DFT results

1. CuNi<sub>4</sub>O<sub>5</sub> (space group C2): r2SCAN calculated lowest direct bandgap 0.92 eV
2. LiCdCl<sub>3</sub> (space group R-3m): HSE06+D3 calculated lowest direct bandgap 4.69 eV, density 3.08 g/cc, ΔE vs. competing phases 164 meV/atom
3. Ho2S3 (space group Pnma): PBE (remark: 4f levels left out) calculated energy gap 0.6 eV [experiment: Ho2S3 (monoclinic, P21/m): band gap = 2.58 eV]
4. Sr<sub>2</sub>GdNbO<sub>6</sub> (space group P2<sub>1</sub>/c): r2SCAN formation enthalpy -3.3 eV/atom
5. K5Na3S4 (space group I-42m): HSEsol calculated lowest direct bandgap 3.41 eV, density 1.89 g/cc, ΔE vs. competing phases 49 meV/atom
6. Tl2Cd3PoTe3 (space group P21/m): r2SCAN+rVV10 shear modulus G 10 GPa, tensile modulus 27 GPa
7. GdRhSnH<sub>2</sub> (space group P6<sub>3</sub>/mmc): r2SCAN formation enthalpy -0.6 eV/atom
8. Mn<sub>2</sub>O<sub>3</sub>(OH) (space group P2<sub>1</sub>/m): r2SCAN+U calculated lowest direct bandgap 1.52 eV
9. Mn<sub>2</sub>Co<sub>2</sub>RhSb (space group P-3m1), transition: Curie: r2SCAN linear response, mean field MFA Curie temperature from linear-response J<sub>ij</sub> 1334 K
10. SrV<sub>2</sub>Sb<sub>2</sub> (space group I4/mmm): r2SCAN formation enthalpy -0.5 eV/atom
11. BiMnO<sub>3</sub> (space group P4mm): r2SCAN+rVV10 formation enthalpy -1.7 eV/atom
12. RbTl<sub>5</sub>S<sub>3</sub> (space group Cm): r2SCAN+rVV10 formation enthalpy -0.6 eV/atom
13. BaMgMnBi<sub>2</sub> (space group P3m1): r2SCAN formation enthalpy -0.6 eV/atom
14. LaAgAu (space group C2/m): r2SCAN density 10.22 g/cc, ΔE vs. competing phases 20 meV/atom, cohesive energy (E<sub>coh</sub>) 4.02 eV/atom, DOS at E<sub>F</sub> 0.81 per eV per atom
15. wurtz-kesterite Li<sub>2</sub>CoSnS<sub>4</sub>: PBE formation enthalpy -0.7 eV/atom
16. HfTaN<sub>2</sub> (space group P6<sub>3</sub>/mmc): PBE average volume per atom 11 Å³ per atom
17. CaCu<sub>3</sub>O<sub>4</sub> (space group Pm-3n): r2SCAN calculated lowest direct bandgap 0.42 eV
18. LaAl (space group Cmcm): r2SCAN formation enthalpy -0.4 eV/atom
19. MnAlF<sub>5</sub> (space group Cmcm): r2SCAN+rVV10 net spin moment 0.0 Bohr magnetons per atom
20. Ge4Te3Se (space group R3m): HSE06 calculated lowest direct bandgap 0.48 eV
21. delafossite-type CuNbN<sub>2</sub>: r2SCAN net spin moment 0.0 Bohr magnetons per atom
22. PrAcN2 (space group P63mc): r2SCAN (remark: 4f moments left out) net spin moment 0.0 Bohr magnetons per atom
23. K<sub>2</sub>OsNbO<sub>6</sub> (space group P4/mmm): r2SCAN calculated lowest direct bandgap 1.07 eV
24. Cs<sub>2</sub>Fe<sub>2</sub>O<sub>3</sub>Se (space group Pma2): r2SCAN average volume per atom 22 Å³ per atom
25. PbGeF<sub>8</sub> (space group I4<sub>1</sub>/amd): r2SCAN calculated lowest direct bandgap 2.83 eV
26. EuMoN<sub>3</sub> (space group Pm-3m): PBE highest magnetic moment on any atom 6.42 μB, net magnetization 1.13 T, abs(P(E<sub>F</sub>)) 42 %, lowest energy among non-FM spin configurations, referenced to FM 12 meV per magnetic atom
27. Li<sub>7</sub>CuFe<sub>2</sub>O<sub>10</sub> (space group C2/m): r2SCAN+U formation enthalpy -1.7 eV/atom
28. Li2La2Ti3O10 (space group I4/mmm): PBEsol formation enthalpy -3.2 eV/atom
29. YPd<sub>2</sub>Sb (space group Fm-3m), (100) surface: r2SCAN specific surface energy 1.1 J/m²
30. CaB2O4 (space group C2): r2SCAN density 3.32 g/cc, cohesive energy (E<sub>coh</sub>) 6.58 eV/atom [experiment: CaB2O4 (calciborite, Pccn): density = 2.878 g/cm³]
31. CaCu<sub>2</sub>AlSe<sub>4</sub> (space group I-42m): PBE density 4.42 g/cc, ΔE vs. competing phases 95 meV/atom, cohesive energy (E<sub>coh</sub>) 3.62 eV/atom, DOS at E<sub>F</sub> 0.84 per eV per atom
32. HfTi<sub>2</sub> (space group P6/mmm): r2SCAN calculated energy gap 0.0 eV